Formula, Space group, Theory, Static dielectric constant
Ba2ScBiO6, R-3, PBEsol, 29